crystal & symmetry & case & method & volume per atom [Å3/atom] \\
\hline
SiTe$_{2}$ & No. 205 & +0.8% uniaxial strain along [111] & HISS & 25 \\